| formula | symmetry | method | cell volume per atom [Å³ per atom] |
|---|---|---|---|
| hexagonal LaCoNi4 | P6/mmm | r²SCAN | 14.0 |
| CuIn2GeO6 | Pbcm | r²SCAN | 11.5 |